DFT results

[r²SCAN] Mo-Cr-Ir compound MoCrIr2 (I4/mmm): shortest Cr–Ir bond length = 2.71 Å, shortest Mo–Ir bond length = 2.71 Å